{"formula": "O2Sr", "sg": "C2/c, #15", "xc": "HSE06", "shortest interatomic distance involving Sr [Å]": 2.542}